Q: What does PBEsol ΔSCF on r²SCAN+rVV10 geometries give for a Cl atom (bonded to B; accepting 2 H bonds from O; one of 3 alike) of intact adsorbed BCl3 on hydroxylated α-Al$_2$O$_3$(0001) (15.3 bridging OH/nm²) (coverage 0.73 per nm²) (remark: not checked against measurements; a bond of the surface opens)?
A: The core-level Cl 2p3/2 binding-energy shift (relative to Cl bonded to B in gaseous BCl3) is -3.28 eV.

Task: estimate the PBEsol ΔSCF on r²SCAN+rVV10 geometries result for a Cl atom (in Cl4H5HfN3Ta; bonded to Ta; Cl-Ta 2.40 Å) of the adsorbed product of the step Hf-N-H* + TaCl5 → Hf-N-TaCl4* + HCl (earlier: HfCl4 binds at N-H and loses Cl as HCl, then NH3 replaces the grafted group's Cl with NH2, releasing HCl (three times)) on β-Si$_3$N$_4$(0001) termination carrying 6.0 NH$_2$ + 6.0 NH per nm² (coverage 0.67 per nm²) (remark: not checked against measurements; the product may have lower forms).
Answer: core-level Cl 2p3/2 binding-energy shift (relative to Cl bonded to Ta in gaseous TaCl5, the mean over its unlike such atoms) -4.66 eV